According to transition-state theory on optB88-vdW//r²SCAN+rVV10, the reaction O-H* + B2H6 → O-BH2* + BH3* + H2 (with further changes of bonds) on a-SiO$_2$ with an OH site density of 4.1 sites/nm² (1.45 nm² supercell, gas pressure 10 Pa) (remark: r2SCAN+rVV10 missed its lab check on sticking probabilities; one patch of a glass that a learned potential made; other bonds change too; the slab has a lower form) has an Arrhenius E$_a$ of the reaction from the adsorbed state at 250 °C of 0.95 eV, a log10(k/s⁻¹) from the adsorbed state at 250 °C of 1.9, a log10 of the backward rate constant (s⁻¹) at 250 °C of 1.7 and a lg of the reactive collision probability at the surface at 250 °C of -8.7.
According to transition-state theory on ωB97M-V//r²SCAN+rVV10, the reaction Ru(tmm)(CO)3 → Ru(tmm)(CO)2* + CO (Ru(tmm)(CO)3 = tricarbonyl(trimethylenemethane)ruthenium) at a full inhibitor layer of trichloro(propyl)silane (bound by Si(nPr)Cl3 + H* → SiC3H7Cl2* + HCl; 2.6 per nm²) on amorphous Si3N4 with 4.3 NH2 and 4.3 NH per nm² (1.16 nm² cell, gas at 10 Pa) (remark: not checked against measurements; a higher saddle may lie on the way; from a constrained structure, not a true saddle; its edge-sharing tetrahedra may be unusually reactive; one patch of a glass that a learned potential made; the slab has a lower form; with estimated vibrations) has an Arrhenius E$_a$ of the reaction from the adsorbed state at 250 °C of 2.20 eV, a log10(k/s⁻¹) from the adsorbed state at 250 °C of -7.7, a log10 of the backward rate constant (s⁻¹) at 250 °C of 5.4 and a lg of the reactive collision probability at the surface at 250 °C of -19.7.